First-principles data

* NaLaAl3Si5 in P3m1: r²SCAN formation energy -0.19 eV/atom
* Ta4Ge4As3Se in P4mm: r²SCAN formation energy -0.38 eV/atom
* stannite Ag2CdGeSe4: HSEsol formation energy -0.38 eV/atom
* NaCdAs in Pbca: HSEsol formation energy -0.42 eV/atom
* GaSiCN in R3m: r2SCANh formation energy -0.54 eV/atom
* Ba4PbBi2HfO12 in R-3: r²SCAN formation energy -2.36 eV/atom
* Pd5Au2O8 in Fdd2: r²SCAN formation energy -0.42 eV/atom
* Nb6C5O2 in R-3m: r²SCAN formation energy -1.08 eV/atom